Computed values

formula	symmetry	method	HSE06-calculated migration energy E_m of H_i along the easiest route [eV]
CaMnO3	Pnma	HSE06 (on a learned potential's structures, which DFT didn't relax again where its forces were small, with any size correction from that potential's own relaxations, and in HSE06's lattice)	0.412
Sr2Ta2O7	Cmcm	HSE06 (on a learned potential's structures, which DFT didn't relax again where its forces were small, with any size correction from that potential's own relaxations, and in HSE06's lattice)	0.438